Calculated properties

Q: What does SCAN give for ordered Na₀.₂₅Li₀.₇₅NbO₃ in #5 (remark: doubtful: it includes the strain energy of another functional's geometry)?
A: The excess enthalpy over a mechanical mixture of C2/c LiNbO₃ and C2/c NaNbO₃ is -13.20 meV/atom.

Task: estimate the r2SCAN result for ordered Na₀.₇₅Li₀.₂₅NbO₃ in #5 (remark: doubtful: the cell and its end members may not have kept one structure).
Answer: excess enthalpy over a mechanical mixture of C2/c LiNbO₃ and C2/c NaNbO₃ -4.363 meV/atom